Computed values

HSE06 gives PdNiGe [P4/nmm] a density of states within about 0.2 eV of the Fermi level of 0.123 states/eV per atom. GGA-PBEsol gives TaSiP2 [Amm2] a density of states within about 0.2 eV of the Fermi level of 0.426 states/eV per atom, a mean Fermi velocity of 4.164 10⁵ m/s, a shear modulus (Hill average) of 71.05 GPa, a Young's modulus (Hill average) of 183.5 GPa, a Drude plasma energy (mean over directions) of 4.034 eV and a resistivity times mean free path, ρλ (mean over directions) of 15.13 10⁻¹⁶ Ω m². rVV10 predicts that Pt3Se4Te2 [P3m1] (+1.6% uniaxial strain parallel to [11-20]) has a density of states within about 0.2 eV of the Fermi level of 0.355 states/eV per atom, an energy relative to the unstrained cell of 1.936 meV/atom and a uniaxial stress, positive in tension of 1.667 GPa. r²SCAN gives TiV2Ru [Immm] a density of states within about 0.2 eV of the Fermi level of 0.586 states/eV per atom, a mean Fermi velocity of 4.695 10⁵ m/s, a Drude plasma energy (mean over directions) of 5.277 eV and a resistivity times mean free path, ρλ (mean over directions) of 9.420 10⁻¹⁶ Ω m². mBEEF predicts that NbAu5 [Cmmm] (remark: doubtful: the average over energy may be far from the value at the Fermi level itself, and can even change the other way) has a density of states within about 0.2 eV of the Fermi level of 0.744 states/eV per atom. rev-vdW-DF2 gives FePd2Cu [P4/mmm] (+1.5% [001] uniaxial strain, lateral dimensions fixed) a density of states within about 0.2 eV of the Fermi level of 0.703 states/eV per atom, a mean Fermi velocity of 4.339 10⁵ m/s, a spin polarisation near the Fermi level of -52.52 %, a largest spin moment on one atom of 2.964 μB, an energy relative to the unstrained cell of 1.781 meV/atom and a uniaxial stress, positive in tension of 3.012 GPa. r2SCAN+SOC predicts that Co2PdSn4 [R-3m] (+0.75% (0001) biaxial strain) has a density of states within about 0.2 eV of the Fermi level of 0.594 states/eV per atom, an energy relative to the unstrained cell of 1.227 meV/atom and a mean in-plane stress, positive in tension of 1.395 GPa. HSE06 predicts that CuO [P42/mmc] (-0.8% uniaxial strain along [100]) has a density of states within about 0.2 eV of the Fermi level of 0.365 states/eV per atom, a mean Fermi velocity of 4.111 10⁵ m/s, an energy relative to the unstrained cell of 0.273 meV/atom and a uniaxial stress, positive in tension of -0.974 GPa. HSE06 gives B1 ScSe (+2% biaxial (001) strain at constant perpendicular cell length) a density of states within about 0.2 eV of the Fermi level of 0.507 states/eV per atom, a mean Fermi velocity of 7.986 10⁵ m/s, an energy relative to the unstrained cell of 11.65 meV/atom and a mean in-plane stress, positive in tension of 4.271 GPa. OFR2 predicts that Ag3B [P6322] (on the lattice of Pd3B) has a density of states within about 0.2 eV of the Fermi level of 0.181 states/eV per atom. r²SCAN predicts that MoFe8 [I4/mmm] (remark: doubtful) has a density of states within about 0.2 eV of the Fermi level of 0.729 states/eV per atom, a spin polarisation near the Fermi level of -3.20 % and a largest spin moment on one atom of 2.673 μB. r²SCAN predicts that TiMoRu [P4/nmm] has a density of states within about 0.2 eV of the Fermi level of 0.702 states/eV per atom, a Drude plasma energy (mean over directions) of 4.626 eV, a Drude plasma energy (in the basal plane) of 5.172 eV, a Drude plasma energy (along c) of 3.269 eV, a resistivity times mean free path, ρλ (mean over directions) of 11.74 10⁻¹⁶ Ω m² and a resistivity times mean free path, ρλ (in the basal plane) of 9.458 10⁻¹⁶ Ω m².